{"formula": "wurtzite CdSe (P6₃mc) in which 2.78% of the Se sites hold Cl, a dopant density of 4.9×10²⁰ cm⁻³", "case": "periodic doping, neutral charge state, lattice vectors held at pristine r2SCAN+rVV10 values, SOC off", "xc": "DFT-r2SCAN", "remark": "the same calculation in HSE06 missed its lab check", "Fermi level position above the VBM [eV]": 2.160, "absorption-edge blueshift [eV]": 1.184, "electron optical mass [m_0]": 0.338, "unscreened Drude plasma energy [eV]": 1.41}
{"formula": "anatase-phase TiO2 (space group I41/amd) with 6.25% of the Ti atoms replaced by Ta (1.8×10²¹ cm⁻³)", "case": "periodic charge-neutral doping, pristine r2SCAN lattice constants, SOC not included", "xc": "DFT-r2SCAN", "remark": "the same calculation in HSE06 missed its lab check", "Fermi level position above the VBM [eV]": 3.147, "electron optical mass [m_0]": 1.10, "unscreened Drude plasma energy [eV]": 1.51}
{"formula": "GaAlAs2 (space group P-4m2) in which Se replaces 3.12% of the As atoms (6.8×10²⁰ cm⁻³)", "case": "ordered alloy supercell, periodic charge-neutral doping, pristine r2SCAN lattice constants, SOC not included", "xc": "HSE06 on r2SCAN geometries", "remark": "this method missed its lab check; the sampled k-points may miss some valleys", "Fermi level position above the VBM [eV]": 2.226, "absorption-edge blueshift [eV]": 0.359, "electron optical mass [m_0]": 0.326, "unscreened Drude plasma energy [eV]": 1.70}
{"formula": "Se-doped AlAs (F-43m, 6.8×10²⁰ cm⁻³, 3.12% of As sites substituted)", "case": "periodic charge-neutral doping, pristine r2SCAN lattice constants, SOC not included", "xc": "LAK on r2SCAN geometries", "remark": "the same calculation in HSE06 missed its lab check", "Fermi level position above the VBM [eV]": 2.474, "electron optical mass [m_0]": 0.436, "unscreened Drude plasma energy [eV]": 1.47}
{"formula": "InAlP2 (P-4m2) with 1.56% of the P sites occupied by S (3.4×10²⁰ cm⁻³)", "case": "ordered alloy supercell, periodic charge-neutral doping, pristine r2SCAN lattice constants, SOC not included", "xc": "LAK on r2SCAN geometries", "remark": "the same calculation in HSE06 missed its lab check; the sampled k-points may miss some valleys", "Fermi level position above the VBM [eV]": 2.468, "electron optical mass [m_0]": 0.464, "unscreened Drude plasma energy [eV]": 1.01}